{"compound": "orthorhombic NbTiO4", "space_group": "Pca21", "method": "PBE", "largest spin moment on one atom [μB]": 0.410}
{"compound": "orthorhombic VAuRb2F8", "space_group": "Immm", "method": "PBE+U", "largest spin moment on one atom [μB]": 1.870}
{"compound": "orthorhombic NiVRbO6", "space_group": "Imma", "method": "r2SCAN", "largest spin moment on one atom [μB]": 0.557}
{"compound": "tetragonal Pb3Eu", "space_group": "P4/mmm", "method": "r2SCAN", "largest spin moment on one atom [μB]": 6.902}
{"compound": "CsMnAsO4", "space_group": "Pnma", "method": "PBE+U", "largest spin moment on one atom [μB]": 4.580}
{"compound": "trigonal NiCrSe2", "space_group": "P-3m1", "system": "+0.8% uniaxial strain parallel to [1-100]", "method": "HSEsol", "largest spin moment on one atom [μB]": 3.202}
{"compound": "orthorhombic NiLiSiO4", "space_group": "Imma", "method": "r2SCAN", "largest spin moment on one atom [μB]": 0.900}
{"compound": "KRbMn2O3", "space_group": "R-3m", "system": "at 3 GPa", "method": "PBE", "remark": "doubtful", "largest spin moment on one atom [μB]": 3.061}
{"compound": "trigonal Mn7NaO7F", "space_group": "P3m1", "system": "+1.6% uniaxial strain parallel to [0001]", "method": "r2SCAN", "remark": "not the ground state", "largest spin moment on one atom [μB]": 4.531}
{"compound": "rhombohedral Ni4CaO8", "space_group": "R-3m", "system": "under biaxial strain of -3.6% in the (0001) plane", "method": "LDA", "largest spin moment on one atom [μB]": 1.072}
{"compound": "ilmenite FeTiO3", "space_group": "R-3", "method": "HSE06", "largest spin moment on one atom [μB]": 3.680, "experiment": "ordered moment = 4 μB (for Fe, approximate, neutron diffraction)"}
{"compound": "rhombohedral PtCrRb4F12", "space_group": "R-3m", "method": "PBEsol", "largest spin moment on one atom [μB]": 2.047}